DFT results

| compound | symmetry | system | functional | remark | result |
|---|---|---|---|---|---|
| barium strontium palladium phosphide BaSrPd2P2 | P-3m1, no. 164 | (11-20) surface plane, film 4.1 angstroms in thickness | WC | - | work function 2.05 eV |
| NiAs-type aluminum arsenide | - | - | AM05 | - | density of states within about 0.4 eV of the Fermi level 0.228 states/eV per atom |
| YLiB4H16 | P-42m, no. 111 | neutral missing H atom (VH) (site 1 of 3), 44 atoms/cell | r2SCAN+rVV10 | - | net spin moment of the cell 1 μB; largest spin moment on one atom 0.311 μB |
| Al2SeS2 | Cc, no. 9 | - | SCAN | doubtful: it includes the strain energy of another functional's geometry | formation energy -1.18 eV/atom |
| Ti3Mo2Zn | P4/mmm | (101) surface, 6.0 Å film | HSE06 hybrid DFT | - | calculated band gap 0.00 eV |
| zirconium tungsten nitride Zr3W3N4 | C2, no. 5 | (100) surface plane, film 11.8 angstroms in thickness | HSE12s | - | work function 3.27 eV |
| Ga2NP | Cm | (010) surface, 8.8 Å film | HSE06 hybrid DFT | - | ionization energy 5.32 eV |
| sodium gallium iodide Na3GaI4 | I4/mmm, no. 139 | neutral antisite Na on the Ga sublattice (NaGa), 32 atoms per supercell, pure elements as reference | r2SCAN meta-GGA | - | formation energy -2.38 eV |
| TiTaMo2 intermetallic | P4mm, no. 99 | neutral antisite Mo on the Ti sublattice (MoTi), 32 atoms/cell | r2SCAN meta-GGA | - | mean outward shift of the defect site's first shell of neighbours -0.008 Å; largest shift of a host atom 0.047 Å |
| SnSO | Imma, no. 74 | - | HSE06 hybrid DFT | - | volume 18.5 Å³/atom |
| HgAg2GeTe4 | I-4, no. 82 | - | HSE06 hybrid DFT | - | calculated widest gap near the Fermi level 0.520 eV; calculated gap between filled and empty levels 0.520 eV |
| Sc4AgZn2Al | R-3m | (10-10) surface, 4.1 Å film | r2SCAN meta-GGA | - | work function 3.49 eV |
| Mg12La6Zn6AsP17 | P31m | - | HSE06 hybrid DFT | - | lattice constant a 7.178 Å; lattice constant c 21.48 Å |
| calcium tungstate | I4_1/a, no. 88 | Hf dopant on a Ca site (HfCa), 25% Hf-doped | r2SCAN meta-GGA | doubtful: the run may have ended in a false, metastable or unconverged electronic or spin state | lattice constant c 10.95 Å; change in volume per atom -7.628 % |
| thulium | - | (001) thin film, about 8 Å thick, with lanthanum in place of the outermost thulium | HSE03 | - | calculated band gap 0.00 eV |
| lanthanum bismuth oxide LaBiO3 | Pnma, no. 62 | (100) surface plane, film 6.5 angstroms in thickness | DFT (PBEsol) | - | surface energy 0.70 J/m2 |